First-principles data

* WTiS2Se2 in P-3m1: OFR2 density of electronic states g(E) within roughly 0.4 eV on either side of the Fermi level 0.255 states/eV per atom
* WTa2Hf3N6 in P3m1, +1.5% axial strain in the [11-20] direction: DFT (PBEsol) density of electronic states g(E) within roughly 0.4 eV on either side of the Fermi level 0.332 states/eV per atom, E(ε) − E(0) 3.418 meV atom⁻¹, axial stress under uniaxial loading (tensile positive) 6.962 GPa
* Ge2SbTe2Se in Pm: r2SCAN+rVV10 density of electronic states g(E) within roughly 0.4 eV on either side of the Fermi level 0.218 states/eV per atom
* Sc6AsP2Sb3 in C2/m: r2SCAN meta-GGA density of electronic states g(E) within roughly 0.4 eV on either side of the Fermi level 0.197 states/eV per atom